First-principles data

At the r²SCAN with spin-orbit coupling level, Ag2CdSnTeSe3 (Cm) (temperature: 300, doping: 20) shows a doping-optimized n-type power factor at room temperature for a 10 fs scattering time of 0.7 μW/(cm K²), an n-type PF_max (best axis, 300 K, τ = 10 fs) of 0.7 μW/(cm K²), a conductivity effective mass at a hole concentration of 10²⁰ cm⁻³ and 300 K of 0.58 m0, a peak thermoelectric power factor (PF) for holes at room temperature with a constant relaxation time of 10 fs of 6.1 μW/(cm K²) and a peak thermoelectric power factor (PF) for holes along the most favourable axis at room temperature with a constant relaxation time of 10 fs of 12.6 μW/(cm K²).